First-principles data

## RbPbCl₃ (rubidium lead trichloride) [R3̄]
GW (G0W0 from r²SCAN) results
calculated band gap Eg: 5.83 eV

## FeMn₃Ni₃ [P1]
PBEsol results
calculated band gap Eg: 0.00 eV

## Y₄Pt₃Ga [Pmm2], +2% (001) biaxial strain
LDA results
calculated band gap Eg: 0.00 eV

## Co₂NiAgAl₄ [Pmm2], keeping the Co₂NiCuAl₄ lattice
optB88-vdW results
calculated band gap Eg: 0.00 eV

## Pb5Se3Te2 [C2/m], at 1.5 GPa
MN15 results
calculated band gap Eg: 1.84 eV

## MgCdScN [R3m]
r²SCAN+rVV10 results
calculated band gap Eg: 0.00 eV

## GaN [P42/mnm]
HSE06 results
calculated band gap Eg: 3.22 eV
lab value: GaN (P63mc): band gap 3.4 eV (bulk)

## Sn₃HfO₈ [C222], keeping the Sn₃GeO₈ lattice
HSE06 results
calculated band gap Eg: 4.95 eV

## SrCaIrAuIn₄ [P1], (001)-plane biaxial strain: +2%, cell clamped out of plane
PBEsol results
calculated band gap Eg: 0.00 eV

## In3AlP3Sb [Pm]
HSE03 results
calculated band gap Eg: 0.39 eV

## BaBiCuTe₃ [Cmcm]
B3PW91 results
remark: doubtful: the step to a band edge, which was taken from another method's bands, may not hold here
calculated band gap Eg: 1.76 eV

## P4SeO7 [P-1], at 2 GPa
HSE06+D3(BJ) results
calculated band gap Eg: 4.17 eV

## Zr₂Pt₃S₃Se₇ [P3m1]
GFN1-xTB (tight binding) results
remark: doubtful: the gap is so narrow that the bands may be crossed or inverted
calculated band gap Eg: 0.08 eV

## Ta₂O₅ (tantalum pentoxide) [C2/m], shear strain of +1.5% between the [001] and [010] directions
HSE06 results
calculated band gap Eg: 4.72 eV
lab value: unstrained Ta2O5 (phase not stated): band gap 3.9 eV

## ordered Sr₀.₅Ca₀.₅As₂ [C2/m]
HSE06 results
calculated band gap Eg: 0.00 eV

## ordered HgSe₀.₇₅S₀.₂₅ [Cm]
HSE12 results
calculated band gap Eg: 2.16 eV

## C₄₈H₂₀Cl₄ [P1̄], under 2 GPa pressure
LDA results
calculated band gap Eg: 1.78 eV

## RuGaO₃ [R3̄]
r²SCAN results
calculated band gap Eg: 0.00 eV

## MgCd4Zn3S8 [P3m1], +0.8% uniaxial strain along [0001]
HSE06 results
calculated band gap Eg: 2.34 eV

## C₁₀H₆Cl₂N₂S₂ [P1̄], under 1 GPa pressure
HSE06+D3 results
calculated band gap Eg: 3.32 eV

## K2CaPbI6 [Fm-3m]
MGGAC results
calculated band gap Eg: 4.01 eV

## CrB-type niobium monoboride, +1% [100] uniaxial strain
LDA results
calculated band gap Eg: 0.00 eV
lab value: unstrained NbB (B_f, Cmcm): band gap 0 eV (a metal, no gap)

## ordered Ga₀.₆₂₅Al₀.₃₇₅As [R3m]
HSE06 results
calculated band gap Eg: 1.66 eV

## CaAgTeF [P4/nmm], +0.5% [001] uniaxial strain
DD-r²SCANH results
calculated band gap Eg: 2.54 eV

## UFeAs₂ [P4/nmm]
LDA results
calculated band gap Eg: 0.00 eV

## MnCo3 [P63/mmc], +2% biaxial strain in the (0001) plane, other dimensions held
PBEsol+DMFT results
calculated band gap Eg: 0.00 eV

## Mg₂NiAl [P6₃/mmc]
MS-PBEl results
calculated band gap Eg: 0.00 eV

## CsKTeSe [P3m1]
sX-LDA results
calculated band gap Eg: 1.03 eV

## MgLa₂SiO₆ [R3̄], -3.6% (0001) biaxial strain
HSE06 results
calculated band gap Eg: 5.13 eV

## Nb9AsO25 [P4/n]
HSE06 results
calculated band gap Eg: 3.78 eV

## Ba5Pt2Sn [I4/mcm]
OFR2 results
calculated band gap Eg: 0.00 eV

## TiSHBr [R3m], on the lattice of TiSHCl
DSH results
calculated band gap Eg: 2.08 eV